Nb5H4 (I4/m) by r2SCAN meta-GGA -> G 55 GPa, modulus of elasticity 150 GPa
Fe6ScGe4 (R-3m) by r2SCAN meta-GGA -> crystal density 7.44 g/cm³, cohesive energy Ec 4.55 eV/atom, total DOS at the Fermi energy 0.261 per eV per atom